DFT results

* orthorhombic ScOI (space group Pmmn, orthorhombic): HSE06 calculated energy gap 3.1 eV
* monoclinic InSbTe3 (space group P21/m, monoclinic): HSE06 calculated energy gap 0.0 eV